Simulation summary

formula  system  theory  remark  result
Ta-doped polar orthorhombic (Pca2_1) HfO$_2$ with Ta on 12.5% of the cation sites and compensating vacancies on 3.12% of the cation sites  zero external stress, single Hf$_{27}$Ta$_4$O$_{64}$ SQS cell, concerted ferroelectric switching via tetragonal geometry  DFT (LDA)  the same calculation in r2SCAN+rVV10 missed its lab check; the tetragonal structure is distorted; real films switch at far lower fields  E$_c$ (intrinsic, max. path slope, forward) 16.8 MV/cm; intrinsic coercive field for backward switching, from the steepest slope of the energy path 16.1 MV/cm
amorphous InGaZnO4 of low density (4.75 g/cm³)  O atom (neighbours Ga at 1.84 Å (which has 4 O), Zn at 1.94 Å (4 O), In at 2.14 Å (5 O)), defect-free, quenched sample 1, 1 eV broadening, energy scale calibrated to ZnO's measured peak  r2SCAN with a full core hole  such values missed their lab check; a learned potential made the glass  photon energy at which the O K-edge absorption cross section first reaches 0.25 Mb 531.61 eV; center of gravity of the O K-edge absorption from 528 to 548 eV 538.63 eV; X-ray absorption peak energy E$_p$ (O K edge, 1st of 5 peaks) 533.8 eV; O K-edge absorption peak energy (2nd of 5 peaks) 536.0 eV; O K-edge XAS peak energy E$_{peak}$ (3rd of 5) 538.7 eV; energy position of peak 4 of 5 in the O K-edge X-ray absorption near-edge structure 543.5 eV